Simulation summary

When Nd$_2$CuO$_4$ in I4/mmm is calculated with HSEsol, the total magnetic moment per atom is 0.79 μB/atom.
We ran PBEsol on FeCoB$_2$ in Pmc2$_1$ and found that its total magnetic moment per atom is 0.28 μB/atom.